ordered In₀.₈Ga₀.₂P₀.₄As₀.₆(100) (space group No. 5), 14.0 Å thick by HISS => theoretical lowest direct bandgap 1.758 eV